Calculated properties

substitutionally doped 2H-MoTe<sub>2</sub> (P63/mmc, F on Te, site fraction 6.25%, N_F = 1.6×10²¹ cm⁻³) (bulk layered crystal, periodic array of neutral dopants, at the undoped r2SCAN+rVV10 lattice, site symmetry 3m, no spin-orbit coupling) was studied in HSE06 on r²SCAN+rVV10 geometries (remark: not checked against measurements; another form is close in energy, and other methods may prefer it; one dopant per cell can't show mixed charge states), where its number of free charge carriers in the host bands per impurity atom equals 0.00. A C atom (in C9H21O3Ti; bonded to 3 H and C; one of 6 alike) of the adsorbed product of the step O-SiMe3* + Ti(OiPr)4 → O-Ti(OiPr)3* + SiMe3(OiPr) (earlier: SiMe3(NMe2) binds at O-H and loses NMe2 as HNMe2) on α-cristobalite SiO<sub>2</sub> (101) with silanol number α<sub>OH</sub> = 4.9 nm⁻² (single silanols) (coverage 0.61 per nm²) was studied in r²SCAN ΔSCF on r²SCAN+rVV10 geometries (remark: not checked against measurements; the product may have lower forms), where its core-level C 1s binding-energy shift (relative to C bonded to 3 H and C in gaseous Ti(OiPr)4) equals 0.09 eV, its initial-state part of the C 1s shift (relative to C bonded to 3 H and C in gaseous Ti(OiPr)4) equals 0.67 eV and its final-state (screening) part of the C 1s shift (relative to C bonded to 3 H and C in gaseous Ti(OiPr)4) equals -0.58 eV. the reaction SiH3CH3* → CH3* + SiH3* on Si-terminated CoSi2(111) precovered with 5.4 CH3 per nm² (1.12 nm² cell) was studied in RPBE//rev-vdW-DF2 (remark: the surface itself rearranges; it binds differently on the clean surface), where its coverage-induced shift of the transition-state energy from its clean-surface value, both relative to the gas phase equals 0.34 eV. An O atom (bonded to 3 In and 1 Ga at 1.99 to 2.18 Å) in non-crystalline In–Ga–Zn oxide with [In]:[Ga]:[Zn] = 2:3:1 (defect-free, quenched sample 5) was studied in r²SCAN with semicore states (remark: such values missed their lab check; a learned potential made the glass), where its nuclear quadrupole coupling constant C_Q of ¹⁷O equals 0.88 MHz. AlHCl<sub>2</sub> adsorbed on Al/Cu-terminated θ-CuAl<sub>2</sub> (101) slab was studied in detailed balance with unit sticking on RPBE//rev-vdW-DF2 (remark: the same calculation in rev-vdW-DF2 missed its lab check on binding energies), where its log10 of the thermal desorption rate constant k<sub>des</sub> in s⁻¹ at 200 °C equals 9.5, its log10 of the thermal desorption rate constant k<sub>des</sub> in s⁻¹ at 300 °C equals 10.7 and its log10 of the thermal desorption rate constant k<sub>des</sub> in s⁻¹ at 400 °C equals 11.5. An In atom (bonded to 5 O; 3.27 Å from the defect) at interstitial H (charge -1; as H on metal; nearest metals Zn at 1.6 Å, In at 2.2 Å, Zn at 2.4 Å, Zn at 3.1 Å and In at 3.3 Å) in a-InZnO (In:Zn = 1:2) was studied in LAK on r²SCAN geometries (remark: such values missed their lab check, which had only other elements; a learned potential made the glass; usually not the lowest form at this charge; the sign means little, as η is near 1), where its ¹¹⁵In NMR quadrupolar coupling parameter C_Q equals 208 MHz. Within r²SCAN, an In atom (bonded to 4 O; 3.59 Å from the defect) at interstitial H (charge -1; as H on metal; nearest metals In at 1.8 Å, Zn at 1.9 Å, Ga at 2.7 Å, Zn at 2.8 Å and In at 3.6 Å) in non-crystalline In–Ga–Zn oxide with [In]:[Ga]:[Zn] = 2:1:2 (remark: not checked against measurements; a learned potential made the glass; usually not the lowest form at this charge; includes a lasting rearrangement of the glass; without the cell's charged background, about 0.2 eV higher per unit of positive charge; with the core hole its sign may differ) is found to have an initial-state indium 1s core-electron binding energy minus its mean value in the film without defects of 0.17 eV and an initial-state In 1s core-level shift (CLS) from the same atom's binding energy in the pristine structure of 0.08 eV. gaseous HfCl3(Me-amd) (name: trichloro(N,N'-dimethylacetamidinato)hafnium) was studied in G0W0@ωB97X-D3(BJ)//ωB97X-D3(BJ) (remark: not checked against measurements), where its vertical ionization energy from occupied level 19 (counted from the HOMO, degenerate levels as one) equals 23.8 eV, its vertical ionization energy from occupied level 20 (counted from the HOMO, degenerate levels as one) equals 23.8 eV, its vertical ionization energy from occupied level 21 (counted from the HOMO, degenerate levels as one) equals 24.1 eV, its vertical ionization energy from occupied level 22 (counted from the HOMO, degenerate levels as one) equals 24.4 eV, its vertical ionization energy from occupied level 23 (counted from the HOMO, degenerate levels as one) equals 27.4 eV and its vertical ionization energy from occupied level 24 (counted from the HOMO, degenerate levels as one) equals 30.1 eV.